Calculated properties

rhombohedral Y$_{2}$GeI$_{2}$ (R$\bar{3}$m, no. 166) / r2SCAN+rVV10 / D$_{calc}$: 5.16 g/cm^3 / formation energy with respect to competing phases: -57 meV per atom / atomization energy per atom: 4.58 eV atom⁻¹
hexagonal intermetallic Sc$_{2}$Al (P6$_{3}$/mmc, no. 194) / DFT-r2SCAN / enthalpy of formation: -0.38 eV atom⁻¹
Tl3HgBr5 (P4/mmm) / r2SCAN+rVV10 / magnetization M: 0.00 μB/atom
SrPd9Sb2P3 (P63/mmc), element: Sr / a learned potential, harmonic, on a structure that the potential relaxed and DFT didn't / minimum optical mode frequency at Γ from a machine-learning force field (MLFF, imaginary modes negative): 28 cm-1 / highest zone-centre mode wavenumber from an ML force field neglecting LO/TO splitting: 419 cm-1 / lowest phonon frequency at cell-doubling wavevectors from a machine-learning potential (negative if imaginary): 27 cm-1 / wavenumber of the largest imaginary mode from a machine-learned force field (written as negative, 0 if absent): 0 cm-1 / maximum phonon frequency (machine-learning potential): 420 cm-1 / average phonon frequency from a machine-learning interatomic potential: 158 cm-1
half-Heusler TaCoSn (F-43m) / DFT-r2SCAN / magnetization M: 0.00 μB/atom
NaBa2Au3 (P-3m1) / DFT-r2SCAN / D$_{calc}$: 8.32 g/cm^3 / formation energy with respect to competing phases: 38 meV per atom / atomization energy per atom: 3.20 eV atom⁻¹ / N(E$_{F}$): 0.65 per eV per atom
NaBa2TlPo4 (I-42m) / r2SCAN+rVV10 / magnetization M: 0.00 μB/atom
SrPd2Ge2 (I4/mmm) / DFT-r2SCAN / solar absorptance of a flat surface: 40 % / plasmonic quality factor −ε$_{1}$/ε$_{2}$ at 633 nm: 0.40 / reflectance R at λ = 633 nm: 55 % / luminous transmittance in daylight (10 nm film): 50 % / difference in reflectivity between polarization directions at a wavelength of 633 nm: 21 points / ratio of the second-largest to the largest principal plasma energy: 0.95
tetragonal niobium rhodium boride NbRh$_{2}$B$_{2}$ (P4/mbm, no. 127) / DFT-r2SCAN / D$_{calc}$: 9.26 g/cm^3 / formation energy with respect to competing phases: 491 meV per atom / atomization energy per atom: 6.06 eV atom⁻¹ / N(E$_{F}$): 0.58 per eV per atom
MnGe3Te4 (R3m) / DFT-r2SCAN / maximum on-site magnetic moment: 4.47 Bohr magnetons / spontaneous magnetization: 0.00 T / ferromagnetic stabilization energy relative to the lowest competing magnetic order: -44 meV per magnetic atom
orthorhombic hafnium molybdenum rhenium germanide Hf$_{3}$Mo$_{2}$ReGe$_{3}$ (Amm2, no. 38) / DFT-PBEsol / enthalpy of formation: -0.53 eV atom⁻¹
double perovskite BiNaCs2Br6 / r2SCAN+rVV10 / D$_{calc}$: 4.46 g/cm^3 / formation energy with respect to competing phases: 8 meV per atom / atomization energy per atom: 2.97 eV atom⁻¹
monoclinic sodium gold selenide Na$_{5}$AuSe$_{12}$ (P2$_{1}$, no. 4) / r2SCAN+rVV10 / magnetization M: 0.00 μB/atom
monoclinic NbBr$_{2}$F (C2/m, no. 12) / rev-vdW-DF2 / magnetization M: 0.00 μB/atom
tetragonal barium platinum iridium nitride Ba$_{2}$PtIrN$_{2}$ (P4/mmm, no. 123) / DFT-PBEsol / enthalpy of formation: -0.66 eV atom⁻¹
Ba3Zr2Te3S4 (I4/mmm) / DFT-HSE06 / theoretical minimum direct energy gap: 0.79 eV